Calculated properties

We ran r2SCAN ΔSCF on r2SCAN+rVV10 geometries on a C atom (in C5H8O2; bonded to 3 H and C; one of 2 alike) of reacted acetylacetone (enol) (turned into C6H11O2 (with CH3 from the slab, on Si)) on a-SiO$_{2}$ (4.1 Si-CH$_{3}$/nm²) (coverage 0.69 per nm²) (remark: its lab check passed, but had no case like this; one small patch, and a learned potential made the glass; other products may be lower) and found that its carbon 1s ionisation energy referred to the adsorbate-free surface's vacuum level after calibration against a single measured line is 289.83 eV.
We ran PBEsol ΔSCF on r2SCAN+rVV10 geometries on a C atom (bonded to 2 C and 2 Co) of intact adsorbed dicobalt hexacarbonyl tert-butylacetylene on clean RuAl(110) (coverage 1.00 per nm²) (remark: its lab check passed, but had no case like this; at best metastable, as a reacted form is lower) and found that its binding energy of the C 1s photoemission line (zero at the Fermi level, calibrated using one measured line) is 283.94 eV.
When a C atom (bonded to 3 H and N; one of 6 alike) of intact adsorbed ZrCp(NMe2)3 on bare TiN(100) (coverage 0.86 per nm²) is calculated with r2SCAN ΔSCF on r2SCAN+rVV10 geometries (remark: its lab check passed, but had no case like this), the binding energy of the C 1s photoemission line (zero at the Fermi level, calibrated using one measured line) is 286.31 eV.
We ran RPBE ΔSCF on r2SCAN+rVV10 geometries on a C atom (bonded to H, 2 C and Ru, and to Ru of the surface) of intact adsorbed Ru(EtCp)2 on Ru(0001) with one hcp-bound O atom per four top-layer Ru atoms (2×2 periodicity) (coverage 0.99 per nm²) (remark: its lab check passed, but had no case like this) and found that its binding energy of the C 1s photoemission line (zero at the Fermi level, calibrated using one measured line) is 284.50 eV.
When a C atom (bonded to 3 H and C; one of 8 alike) of gaseous tetrakis(diethylamido)zirconium (Zr(NEt2)4) (isolated molecule) is calculated with RPBE ΔSCF on r2SCAN+rVV10 geometries (remark: its lab check passed, but lacked some of these elements), the binding energy E$_{b}$ of the carbon 1s level with respect to the vacuum level on a scale anchored to one measured peak is 289.91 eV and the C 1s core-level shift with respect to C bound to 4 H atoms in gaseous CH$_{4}$ is -0.93 eV.
We ran PBEsol ΔSCF on r2SCAN+rVV10 geometries on a C atom (bonded to H, 2 C and Ru; one of 4 alike) of intact adsorbed tricarbonyl(1,3-cyclohexadiene)ruthenium on pristine Mo(110) (coverage 0.89 per nm²) (remark: its lab check passed, but had no case like this; a charge-transfer final state, so the main line may lie higher) and found that its binding energy of the C 1s photoemission line (zero at the Fermi level, calibrated using one measured line) is 284.18 eV.
When a C atom (in C2H6Si; bonded to 3 H and Si) of the adsorbed product of the step SiMe3* → SiMe2* + Me* (earlier: SiMe3(NMe2) dissociates at its bond to NMe2) on pristine W(110) (coverage 0.88 per nm²) is calculated with r2SCAN ΔSCF on r2SCAN+rVV10 geometries (remark: its lab check passed, but had no case like this; the product may have lower forms), the binding energy of the C 1s photoemission line (zero at the Fermi level, calibrated using one measured line) is 283.89 eV.
We ran r2SCAN ΔSCF on r2SCAN+rVV10 geometries on a C atom (in C9H17HfN2O3; bonded to H, 2 C and Hf; one of 5 alike) of the adsorbed product of the step O-Hf(C5H5)(NMe2)2* + O3 → O-Hf(C5H5)(NMe2)(NMeCH2-OOOH)* (earlier: HfCp(NMe2)3 binds at O-H and loses NMe2 as HNMe2) on hydroxylated monoclinic HfO2(-111), with 2.3 terminal OH and 2.3 bridging OH per nm² (coverage 0.76 per nm²) (remark: its lab check passed, but had no case like this; the product may have lower forms) and found that its carbon 1s ionisation energy referred to the adsorbate-free surface's vacuum level after calibration against a single measured line is 289.68 eV.
We ran PBEsol ΔSCF on r2SCAN+rVV10 geometries on a C atom (bonded to 3 H and N; one of 2 alike) of intact adsorbed SiH3(NMe2) on pristine surface of amorphous InGaZnO$_{4}$ (coverage 0.86 per nm²) (remark: its lab check passed, but had no case like this; one small patch, and a learned potential made the glass; at best metastable, as a reacted form is lower) and found that its carbon 1s ionisation energy referred to the adsorbate-free surface's vacuum level after calibration against a single measured line is 291.10 eV.
We ran r2SCAN ΔSCF on r2SCAN+rVV10 geometries on a C atom (bonded to 3 H and O; one of 4 alike) of intact adsorbed Hf(OMe)4 on amorphous Al$_{2}$O$_{3}$ surface at a coverage of 7.2 OH per nm² (coverage 0.90 per nm²) (remark: its lab check passed, but had no case like this; one small patch, and a learned potential made the glass; the surface is metastable, as it has a lower form; partly dissociated, with a bond stretched by over 18%; a bond of the surface opens) and found that its carbon 1s ionisation energy referred to the adsorbate-free surface's vacuum level after calibration against a single measured line is 291.34 eV.
We ran RPBE ΔSCF on r2SCAN+rVV10 geometries on a C atom (in C6H15O3Si; bonded to 2 H, O and C; C-O 1.42 Å, C-C 1.51 Å; one of 2 alike) of reacted Si(OEt)4 (split into C6H15O3Si (on Ir and O) and C2H5O (on Ir)) on (111) surface of iridium with 25% of its fcc hollows occupied by oxygen in a 2×2 superstructure (coverage 0.98 per nm²) (remark: its lab check passed, but had no case like this; other products may be lower) and found that its binding energy of the C 1s photoemission line (zero at the Fermi level, calibrated using one measured line) is 285.58 eV.
When a C atom (in C5H9O2; bonded to 3 H and C; one of 3 alike) of reacted tBuCOOH (split into C5H9O2 (on Zr) and H (on O)) on hydroxylated m-ZrO$_{2}$(-111) at a bridging OH coverage of 4.5 nm⁻² (coverage 0.75 per nm²) is calculated with r2SCAN ΔSCF on r2SCAN+rVV10 geometries (remark: its lab check passed, but had no case like this; other products may be lower), the carbon 1s ionisation energy referred to the adsorbate-free surface's vacuum level after calibration against a single measured line is 289.77 eV.
We ran PBEsol ΔSCF on r2SCAN+rVV10 geometries on a C atom (in C6H15InN; bonded to 3 H and In) of reacted (3-dimethylaminopropyl)dimethylindium (split into C6H15InN (on Cu) and CH3 (on Cu)) on pristine Cu(111) (coverage 1.14 per nm²) (remark: its lab check passed, but had no case like this; other products may be lower) and found that its binding energy of the C 1s photoemission line (zero at the Fermi level, calibrated using one measured line) is 283.46 eV.
We ran HSE06 ΔSCF on r2SCAN+rVV10 geometries on a C atom (bonded to 3 H and C) of intact adsorbed MeCHO on amorphous Si3N4 with 4.3 NH2 and 4.3 NH per nm² (coverage 0.86 per nm²) (remark: its lab check passed, but had no case like this; one small patch, and a learned potential made the glass; the surface is metastable, as it has a lower form; at best metastable, as a reacted form is lower) and found that its carbon 1s ionisation energy referred to the adsorbate-free surface's vacuum level after calibration against a single measured line is 289.23 eV.
We ran RPBE ΔSCF on r2SCAN+rVV10 geometries on a C atom (in C5H5; bonded to H and 2 C, and to Si of the surface) of reacted MgCp2 (split into C5H5Mg (on Ni) and C5H5 (on Ni and Si)) on clean NiSi(010) slab (Miller indices referred to the Pnma cell with b shortest) (coverage 0.89 per nm²) (remark: its lab check passed, but had no case like this; the thin slab distorts; the surface is metastable, as it has a lower form; other products may be lower) and found that its binding energy of the C 1s photoemission line (zero at the Fermi level, calibrated using one measured line) is 284.35 eV.
When a C atom (bonded to 3 H and C; 6.5 Å above the adsorbate-free surface's top heavy atom) of intact adsorbed Si(OEt)4 on pristine Rh(111) (coverage 1.01 per nm²) is calculated with RPBE ΔSCF on r2SCAN+rVV10 geometries (remark: its lab check passed, but had no case like this; the hole is probably overscreened in this small cell; a charge-transfer final state, so the main line may lie higher), the binding energy of the C 1s photoemission line (zero at the Fermi level, calibrated using one measured line) is 286.45 eV.